Crystal	Case	Method	Remark	Result
thermal NiCp2/NH₃ ALD of Ni on Ni(111)	doses: 10 Pa for 2 s then 100 Pa for 10 s, with 5 s purges	a mean-field microkinetic model on rev-vdW-DF2 (worse than guessing on published processes)	this model missed its lab check; the model has no sink for the precursor's carbon, so any that stays limits growth; saturation is unsure, as dense layers rebuild the surface; self-limited growth	net Ni loading per cycle at T = 400 °C 1.7 atoms/nm²
thermal ALD of NiSi on Ni/Si-terminated NiSi(010) (axes b < a < c) from Ni(EtCp)2, then SiH4, then H2	doses: 10 Pa for 2 s then 100 Pa for 10 s then 100 Pa for 10 s, with 5 s purges	a mean-field microkinetic model on optB88-vdW//rev-vdW-DF2 (worse than guessing on published processes)	this model missed its lab check; growth from the precursor alone may be false; the model has no sink for the precursor's carbon, so any that stays limits growth; unlimited, CVD-like growth from an endless supply of gas, off the film's composition, with solid SiC favoured	net Ni loading per cycle at T = 200 °C 0.58 atoms/nm²; net Si loading per cycle at T = 200 °C 1.2 atoms/nm²
thermal ALD of NiSi2 on Si-terminated NiSi2(111) from Ni(EtCp)2, then Si3H8	doses: 10 Pa for 2 s then 100 Pa for 10 s, with 5 s purges	a mean-field microkinetic model on rev-vdW-DF2 (worse than guessing on published processes)	this model missed its lab check; growth from the precursor alone may be false; the model has no sink for the precursor's carbon, so any that stays limits growth; saturation is unsure, as dense layers rebuild the surface; unlimited, CVD-like growth from an endless supply of gas, with solid C favoured; the amount may depend on the film's assumed reach	net Ni loading per cycle at T = 300 °C 130 atoms/nm²; net Si loading per cycle at T = 300 °C 270 atoms/nm²